Simulation summary

| compound | space group | system | method | remark | result |
|---|---|---|---|---|---|
| HfZrCoNi3Si4 | P2 | - | PBEsol | - | formation energy from the elements -0.86 eV per atom |
| CrNb3S6 | P6322 | neutral Nb vacancy (site 1 of 2), 40-atom cell | PBEsol | - | average outward breathing displacement of the defect's nearest neighbours -0.019 Å; largest displacement of a host atom 0.106 Å |
| O4 Ta1 Ti1 | I4_1md | (110) slab, 4.8 Å film | PBE | - | WF 4.13 eV |
| Pd1 Pt1 Si1 | P-62m | (10-10) slab, 16.7 Å film | PBEsol | - | density of electronic states g(E) within roughly 0.2 eV on either side of the Fermi level 0.240 states/eV per atom |
| CsCl-type AuZn | - | neutral vacancy on the Zn sublattice (V(Zn)), 32-atom cell, Zn-rich | r²SCAN | - | E_f 0.52 eV |
| Ti (titanium) | - | (11-20) surface slab, about 9 Å thick, with Nb for the outermost Ti | PBEsol | - | density of electronic states g(E) within roughly 0.2 eV on either side of the Fermi level 1.575 states/eV per atom |
| ordered SnS1.4Se0.6 | Cm | freestanding sheet, 1 layer | PET-OMAD-S+D3(BJ) (machine-learned potential) | - | formation energy from the elements -0.40 eV per atom |
| Ga1 Mg1 O4 Sc1 | R3m | (11-20) slab, 8.2 Å film | PBE | doubtful: it includes the strain energy of another functional's geometry | surface energy σ 1.17 J/m2 |
| Ga1 O3 V1 | R32 | - | LDA | - | total magnetic moment per atom 0.40 μB per atom |
| W2MoSiGe5 | C2 | - | PBEsol | doubtful: it includes the strain energy of another functional's geometry | formation energy referenced to the C222 phases of W2MoSi6 and W2MoGe6 15.64 meV atom⁻¹ |
| Mo1 Ni3 | Pmmn | (100) slab, 8.3 Å film | PBE | - | WF 4.98 eV |
| ZnGaPS | R3m | (11-20) surface, 7.6 Å film | PBEsol | - | surface energy σ 0.69 J/m2 |
| FePt (iron platinum) | R-3m | (11-20) slab, 8.1 Å film | EAM (force field) | - | surface energy σ 2.83 J/m2 |
| Hf2Zr2C3N | R-3m | - | PBEsol | - | density of electronic states g(E) within roughly 0.4 eV on either side of the Fermi level 0.155 states/eV per atom |
| Hg3Zn2Se2Te3 | R3m | (11-20) surface, 4.5 Å film | PBE | - | VBM depth below vacuum 5.36 eV |
| Al2 As3 In3 P2 | Cm | (010) slab, 4.1 Å film | PBEsol | - | theoretical min. direct gap 1.868 eV |